crystal  space group  case  theory  remark  energy relative to the Cm order with 58% unlike pairs [meV/atom]
ZnHgSe2  Cm, No. 8  -  vdW-DF-cx  doubtful: it includes the strain energy of another functional's geometry  21.46
Ga2Al2BAs5  P1  P1 order with 53% unlike pairs  HSE06  -  0.063